DFT results

According to HSE06 on r2SCAN geometries, an O atom (bonded to 4 In; 2.81 Å from the defect) at an O vacancy (charge 0; the missing O was bonded to 2 In and 1 Zn; nearest metals Zn at 1.6 Å, In at 1.9 Å, In at 1.9 Å, Ga at 3.3 Å and Zn at 3.6 Å) in a-InGaZnO$_4$ model prepared by cooling at 3 K/ps (remark: such values missed their lab check; a learned potential made the glass) has a ¹⁷O C_Q of 3.36 MHz.